Task: estimate the r²SCAN result for an In atom (bonded to 6 O; 3.80 Å from the defect) at an O vacancy holding one H (charge +1; as H on metal; the missing O was bonded to 4 In; nearest metals In at 2.1 Å, In at 2.2 Å, In at 2.3 Å, In at 3.0 Å and Ga at 3.3 Å) in amorphous In-Ga-O with In:Ga = 3:1 (remark: not checked against measurements; a learned potential made the glass; without the cell's charged background, about 0.2 eV higher per unit of positive charge; with the core hole its sign may differ).
Answer: initial-state In 1s core-level shift (CLS) from the mean In binding energy in the defect-free film 0.39 eV and In 1s binding energy shift in the initial-state approximation, relative to the same atom without the defect 0.20 eV

Task: estimate the r²SCAN result for an In atom (bonded to 5 O; to 4 O without the defect; 2.85 Å from the defect) at interstitial H (charge -1; as a hydroxyl; nearest metals Ga at 2.4 Å, In at 2.5 Å, Zn at 2.5 Å, In at 2.8 Å and In at 2.8 Å) in melt-quenched amorphous InGaZnO4 (quench rate 270 K/ps) (remark: not checked against measurements; a learned potential made the glass; metals trap two of the electrons, and in HSE06 such forms are almost never as stable as charge +1; includes a lasting rearrangement of the glass; without the cell's charged background, about 0.2 eV higher per unit of positive charge; with the core hole its sign may differ).
Answer: initial-state In 1s core-level shift (CLS) from the mean In binding energy in the defect-free film -0.16 eV and In 1s binding energy shift in the initial-state approximation, relative to the same atom without the defect -0.22 eV

Q: What does r²SCAN give for an In atom (bonded to 6 O and 1 H; to 6 O without the defect; 2.05 Å from the defect) at interstitial H (charge -1; as H on metal; nearest metals In at 1.7 Å, In at 2.1 Å, In at 3.1 Å, Ga at 3.2 Å and Ga at 3.4 Å) in amorphous In-Ga-Zn oxide (In:Ga:Zn = 4:1:1) (remark: not checked against measurements; a learned potential made the glass; usually not the lowest form at this charge; without the cell's charged background, about 0.2 eV higher per unit of positive charge; with the core hole its sign may differ)?
A: The initial-state In 1s core-level shift (CLS) from the mean In binding energy in the defect-free film is 0.21 eV and the In 1s binding energy shift in the initial-state approximation, relative to the same atom without the defect is 0.10 eV.

Task: estimate the r²SCAN result for an In atom (bonded to 5 O; 3.60 Å from the defect) at an O vacancy holding two H (charge +2; as one H on metal and a hydroxyl; the missing O was bonded to 4 In and 1 Zn; nearest metals Zn at 2.0 Å, In at 2.3 Å, In at 2.6 Å, In at 2.7 Å and In at 2.8 Å) in amorphous In-Zn oxide (In:Zn = 5:1) (remark: not checked against measurements; a learned potential made the glass; without the cell's charged background, about 0.2 eV higher per unit of positive charge; with the core hole its sign may differ).
Answer: initial-state In 1s core-level shift (CLS) from the mean In binding energy in the defect-free film 0.09 eV and In 1s binding energy shift in the initial-state approximation, relative to the same atom without the defect 0.04 eV